Simulation summary

a-SiO₂ with a surface OH coverage of 4.1 per nm², reaction O-H* + Ru(tmm)(CO)3 → O-Ru(CO)3(tmm·H)* (Ru(tmm)(CO)3 = tricarbonyl(trimethylenemethane)ruthenium) at a full inhibitor layer of (dimethylamino)dimethyl(3,3,3-trifluoropropyl)silane (bound by SiMe2(C2H4CF3)(NMe2) + H* → SiC5H10F3* + C2H7N; 2.1 per nm²), less one molecule per cell,, 1.45 nm² supercell, gas pressure 10 Pa
functional: transition-state theory on ωB97M-V//r2SCAN+rVV10
remark: not checked against measurements; one patch of a glass that a learned potential made; the slab has a lower form; with estimated vibrations
Arrhenius activation energy of the reaction from the adsorbed state at 250 °C: 1.34 eV
log10 of the forward rate constant from the adsorbed state (s⁻¹) at 250 °C: -0.7
log10 of the backward rate constant (s⁻¹) at 250 °C: -0.6
log10(forward TOF / s⁻¹) at 250 °C, without the back reaction: -8.0

amorphous MoO₃ with 4.1 OH/nm² (model of the native oxide on Mo), reaction [C4H9O3P]H* + MoCl5 → [C4H9O3P]MoCl4* + HCl at a full inhibitor layer of butylphosphonic acid (bound by BuPO3H2 + OH* → PC4H10O3* + H2O; 3.4 per nm²), 1.46 nm² supercell, gas pressure 10 Pa
functional: transition-state theory on optB88-vdW//r2SCAN+rVV10
remark: not checked against measurements; from a constrained structure, not a true saddle; one patch of a glass that a learned potential made; the products lie above the transition state; with estimated vibrations
Arrhenius activation energy of the reaction from the adsorbed state at 400 °C: 0.70 eV
log10 of the forward rate constant from the adsorbed state (s⁻¹) at 400 °C: 7.9
log10 of the reaction probability at 400 °C: -2.7

amorphous HfO2 with 6.7 OH per nm², reaction O-H* + HfI4 → O-HfI3* + HI at a full inhibitor layer of (dimethylamino)trimethylsilane (bound by SiMe3(NMe2) + H* → SiC3H9* + C2H7N; 2.5 per nm²), 1.19 nm² cell, gas at 10 Pa
functional: transition-state theory on r2SCAN+rVV10
remark: not checked against measurements; one patch of a glass that a learned potential made; with estimated vibrations
Arrhenius activation energy of the reaction from the adsorbed state at 250 °C: 1.44 eV
log10 of the backward rate constant (s⁻¹) at 250 °C: 0.1
Arrhenius activation energy for product desorption into the gas phase at 250 °C: 0.33 eV
log10 of the prefactor of desorption of the gaseous product in s⁻¹ at 250 °C: 15.5

clean TiN(100), reaction [C4H10O3P]* + Mo(CO)6 → [C4H10O3P]Mo(CO)5* + CO at a full inhibitor layer of butylphosphonic acid (bound by BuPO3H2 → PC4H10O3* + ½ H2; 5.6 per nm²), 1.78 nm² supercell, gas pressure 10 Pa
functional: transition-state theory on rev-vdW-DF2//r2SCAN+rVV10
remark: not checked against measurements; from a constrained structure, not a true saddle; with estimated vibrations
Arrhenius activation energy of the reaction from the adsorbed state at 250 °C: 7.57 eV
log10 of the forward rate constant from the adsorbed state (s⁻¹) at 250 °C: -62.3
log10 of the reaction probability at 250 °C: -77.5

bare Ru(0001), reaction Hf(MeCp)2Me2 → C14H19Hf* + H* (by C-H scission; Hf(MeCp)2Me2 = dimethylbis(methylcyclopentadienyl)hafnium) at a full inhibitor layer of (dimethylamino)trimethylsilane (bound by SiMe3(NMe2) → SiC5H14N* + ½ H2; 1.9 per nm²), 1.57 nm² cell, gas at 10 Pa
functional: transition-state theory on r2SCAN+rVV10
remark: not checked against measurements; the inhibitors move aside, over an unknown barrier; with estimated vibrations
Arrhenius activation energy of the reaction from the adsorbed state at 250 °C: 0.97 eV
log₁₀ of the Arrhenius prefactor for the surface reaction starting from the adsorbed state, in s⁻¹, at 250 °C: 11.2
log10 of the forward rate constant from the adsorbed state (s⁻¹) at 250 °C: 1.9
log10 of the backward rate constant (s⁻¹) at 250 °C: 6.0
log10 of the reaction probability at 250 °C: -10.4

bare W(110) surface, reaction W(CO)6 → W(CO)5* + CO* at a full inhibitor layer of aniline (bound by aniline → C6H6N* + ½ H2; 2.7 per nm²), less one molecule per cell,, 1.48 nm² supercell, gas pressure 10 Pa
functional: transition-state theory on r2SCAN+rVV10
remark: not checked against measurements; from a constrained structure, not a true saddle; the top may be a constrained point on the way into the layer; with estimated vibrations
Arrhenius activation energy of the reaction from the adsorbed state at 250 °C: 0.37 eV
log₁₀ of the Arrhenius prefactor for the surface reaction starting from the adsorbed state, in s⁻¹, at 250 °C: 16.4
log10 of the forward rate constant from the adsorbed state (s⁻¹) at 250 °C: 12.9
log10 of the reaction probability at 250 °C: -1.1

amorphous Si3N4 with 4.3 NH2 and 4.3 NH per nm², reaction C2H2N3* + H2O → triazole + OH* at a full inhibitor layer of 1,2,4-triazole (bound by triazole + NH2* → C2H2N3* + NH3; 3.4 per nm²), 1.16 nm² cell, gas at 10 Pa
functional: transition-state theory on r2SCAN+rVV10
remark: this method missed its lab check on layers' densities and losses; a higher saddle may lie on the way; a lower path may exist; its edge-sharing tetrahedra may be unusually reactive; one patch of a glass that a learned potential made; the slab has a lower form
Arrhenius activation energy of the reaction from the adsorbed state at 250 °C: 2.23 eV
log₁₀ of the Arrhenius prefactor for the surface reaction starting from the adsorbed state, in s⁻¹, at 250 °C: 12.0
log10 of the forward rate constant from the adsorbed state (s⁻¹) at 250 °C: -9.5
log10 of the backward rate constant (s⁻¹) at 250 °C: -15.0
log10 of the reaction probability at 250 °C: -19.4

bare c-TaN(100) (distorted), reaction C2H3O2* + H2 → AcOH + H* at a full inhibitor layer of acetic acid (bound by AcOH → C2H3O2* + ½ H2; 5.2 per nm²), 1.54 nm² supercell, gas pressure 10 Pa
functional: transition-state theory on rev-vdW-DF2//r2SCAN+rVV10
remark: r2SCAN+rVV10 missed its lab check on layers' densities and losses; a structure isn't fully relaxed; the ideal slab's distortion is peculiar to this cell; the top comes before the co-reactant splits
Arrhenius activation energy of the reaction from the adsorbed state at 250 °C: 1.20 eV
log10 of the forward rate constant from the adsorbed state (s⁻¹) at 250 °C: 0.8
log10 of the backward rate constant (s⁻¹) at 250 °C: 12.0
log10 of the reaction probability at 250 °C: -23.1

hydroxylated wz-ZnO(0001) slab with a bridging OH surface density of 5.6 nm⁻², reaction Ru(EtCp)2 → Ru(EtCp)* + EtCp* (Ru(EtCp)2 = bis(ethylcyclopentadienyl)ruthenium), 1.08 nm² supercell, gas pressure 10 Pa
functional: transition-state theory on HSE06-D3(BJ)//r2SCAN+rVV10
remark: r2SCAN+rVV10 missed its lab check on sticking probabilities; crowded by its periodic images; the polar slab has an unscreened field; the saddle covers only part of the step
Arrhenius activation energy of the reaction from the adsorbed state at 250 °C: 1.65 eV
log10 of the forward rate constant from the adsorbed state (s⁻¹) at 250 °C: -2.9
log10 of the backward rate constant (s⁻¹) at 250 °C: 0.1
log10(forward TOF / s⁻¹) at 250 °C, without the back reaction: -6.2

bare Cu(111) surface, reaction Ta(NtBu)(NMe2)3 → C10H26N4Ta* + H* (by C-H scission; Ta(NtBu)(NMe2)3 = (tert-butylimido)tris(dimethylamido)tantalum) at a full inhibitor layer of butanethiol (bound by BuSH → C4H9S* + ½ H2; 6.1 per nm²), less one molecule per cell,, 1.48 nm² supercell, gas pressure 10 Pa
functional: transition-state theory on optB88-vdW//r2SCAN+rVV10
remark: not checked against measurements; a surface atom is drawn up, over an unknown barrier; an unconfirmed saddle; its electronic state is in doubt; with estimated vibrations
Arrhenius activation energy of the reaction from the adsorbed state at 250 °C: 2.45 eV
log10 of the forward rate constant from the adsorbed state (s⁻¹) at 250 °C: -12.5
log10 of the reaction probability at 250 °C: -24.4

Al₂O₃ (amorphous, 7.2 surface F per nm²), reaction Ru(EtCp)2 → Ru(EtCp)* + EtCp* (Ru(EtCp)2 = bis(ethylcyclopentadienyl)ruthenium), 1.11 nm² supercell, gas pressure 10 Pa
functional: transition-state theory on rev-vdW-DF2//r2SCAN+rVV10
remark: this method missed its lab check on sticking probabilities; an unconfirmed saddle; crowded by its periodic images; one patch of a glass that a learned potential made; the saddle may be that of another motion; the slab has a lower form; with estimated vibrations
Arrhenius activation energy of the reaction from the adsorbed state at 250 °C: 3.57 eV
log10 of the forward rate constant from the adsorbed state (s⁻¹) at 250 °C: -21.5
log10 of the backward rate constant (s⁻¹) at 250 °C: 9.4
log10(forward TOF / s⁻¹) at 250 °C, without the back reaction: -25.1

bare Rh(111) surface, reaction Ru(EtCp)2 → C14H17Ru* + H* (by C-H scission; Ru(EtCp)2 = bis(ethylcyclopentadienyl)ruthenium) at a full inhibitor layer of aniline (bound by aniline → C6H6N* + ½ H2; 3.0 per nm²), less one molecule per cell,, 0.99 nm² supercell, gas pressure 10 Pa
functional: transition-state theory on rev-vdW-DF2//r2SCAN+rVV10
remark: not checked against measurements; its electronic state is in doubt; r2SCAN+rVV10's magnetism here may be an artefact; with estimated vibrations
Arrhenius activation energy of the reaction from the adsorbed state at 250 °C: 0.30 eV
log10 of the forward rate constant from the adsorbed state (s⁻¹) at 250 °C: 10.1
log10 of the backward rate constant (s⁻¹) at 250 °C: 7.8
log10 of the reaction probability at 250 °C: -0.4

Si0.5Ge0.5(100)-(2×1), with one Cl on each dimer atom, reaction GeCl4 → GeCl3* + Cl* (opening one of the surface's Si-Ge bonds), 1.22 nm² cell, gas at 10 Pa
functional: transition-state theory on optB88-vdW//r2SCAN+rVV10
remark: r2SCAN+rVV10 missed its lab check on sticking probabilities; a lower path may exist; one random arrangement of the alloy
Arrhenius activation energy of the reaction from the adsorbed state at 250 °C: 2.50 eV
log10 of the forward rate constant from the adsorbed state (s⁻¹) at 250 °C: -11.7
log10 of the backward rate constant (s⁻¹) at 250 °C: -2.1
log10(forward TOF / s⁻¹) at 250 °C, without the back reaction: -20.4

bare Ir(111), reaction MoCl5 → MoCl4* + Cl* at a full inhibitor layer of (dimethylamino)trimethylsilane (bound by SiMe3(NMe2) → SiC5H14N* + ½ H2; 1.9 per nm²), less one molecule per cell,, 1.59 nm² cell, gas at 10 Pa
functional: transition-state theory on rev-vdW-DF2//r2SCAN+rVV10
remark: not checked against measurements; with estimated vibrations
Arrhenius activation energy of the reaction from the adsorbed state at 400 °C: 0.33 eV
log10 of the forward rate constant from the adsorbed state (s⁻¹) at 400 °C: 10.8
log10 of the backward rate constant (s⁻¹) at 400 °C: 10.1
log10(forward TOF / s⁻¹) at 400 °C, without the back reaction: 4.1

bare Mo(110) surface, reaction C6H5* + H2 → C6H6 + H* at a full inhibitor layer of C6H6 (bound by C6H6 → C6H5* + ½ H2; 2.6 per nm²), 1.54 nm² supercell, gas pressure 10 Pa
functional: transition-state theory on optB88-vdW//r2SCAN+rVV10
remark: r2SCAN+rVV10 missed its lab check on layers' densities and losses; a lower path may exist
Arrhenius activation energy of the reaction from the adsorbed state at 250 °C: 0.59 eV
log10 of the forward rate constant from the adsorbed state (s⁻¹) at 250 °C: 5.8
log10 of the backward rate constant (s⁻¹) at 250 °C: 0.4
log10 of the reaction probability at 250 °C: -8.2

N-MoO₂Br* on AlN(0001) (surface Al terminated by 75% NH₂ and 25% NH₃), formed by reaction of MoO₂Br₂ with N-H* and elimination of HBr, reaction MoO2Br* + H2 → MoHO2* + HBr, 1.00 nm² supercell, gas pressure 10 Pa
functional: transition-state theory on r2SCAN+rVV10
remark: not checked against measurements; an unconfirmed saddle; the polar slab has an unscreened field; the precursor's own reaction is doubtful; with estimated vibrations
Arrhenius activation energy of the reaction from the adsorbed state at 250 °C: 1.49 eV
log₁₀ of the Arrhenius prefactor for the surface reaction starting from the adsorbed state, in s⁻¹, at 250 °C: 11.6
log10 of the forward rate constant from the adsorbed state (s⁻¹) at 250 °C: -2.7
log10 of the reaction probability at 250 °C: -15.5

amorphous WO3 with 4.1 OH per nm² (a model of tungsten's native oxide), carrying the product of MoO2(acac)2 → MoO2(acac)* + acac*, reaction MoO2(acac)* + H2 → MoHO2* + Hacac, 1.46 nm² supercell, gas pressure 10 Pa
functional: transition-state theory on r2SCAN+rVV10
remark: not checked against measurements; one patch of a glass that a learned potential made; the precursor's own reaction is doubtful
Arrhenius activation energy of the reaction from the adsorbed state at 250 °C: 1.11 eV
log₁₀ of the Arrhenius prefactor for the surface reaction starting from the adsorbed state, in s⁻¹, at 250 °C: 10.2
log10 of the forward rate constant from the adsorbed state (s⁻¹) at 250 °C: -0.5
log10 of the backward rate constant (s⁻¹) at 250 °C: 12.3
log10 of the reaction probability at 250 °C: -13.4

disordered RuO2 layer on Ru(0001), with 3.8 OH per nm² (a model of ruthenium's native oxide), reaction O-H* + Ru(EtCp)2 → O-Ru(EtCp)* + EtCpH (Ru(EtCp)2 = bis(ethylcyclopentadienyl)ruthenium) at a full inhibitor layer of acetylacetone (enol) (bound by Hacac + OH* → C5H7O2* + H2O; 2.5 per nm²), less one molecule per cell,, 1.57 nm² cell, gas at 10 Pa
functional: transition-state theory on rev-vdW-DF2//r2SCAN+rVV10
remark: not checked against measurements; from a constrained structure, not a true saddle; its electronic state is in doubt; one patch of a glass that a learned potential made; with estimated vibrations
Arrhenius activation energy of the reaction from the adsorbed state at 250 °C: 2.23 eV
log10 of the forward rate constant from the adsorbed state (s⁻¹) at 250 °C: -8.8
log10 of the backward rate constant (s⁻¹) at 250 °C: 7.2
log10 of the reaction probability at 250 °C: -17.5

Si(100)-(2×1), with one Cl on each dimer atom, reaction Cl* + HfCp(NMe2)3 → NMe2* + Hf(C5H5)Cl(NMe2)2 (HfCp(NMe2)3 = (cyclopentadienyl)tris(dimethylamido)hafnium), 1.18 nm² cell, gas at 10 Pa
functional: transition-state theory on r2SCAN+rVV10
remark: this method missed its lab check on sticking probabilities; a lower path may exist; an electron probably moves on adsorption
Arrhenius activation energy of the reaction from the adsorbed state at 250 °C: 1.31 eV
log₁₀ of the Arrhenius prefactor for the surface reaction starting from the adsorbed state, in s⁻¹, at 250 °C: 10.8
log10 of the forward rate constant from the adsorbed state (s⁻¹) at 250 °C: -1.8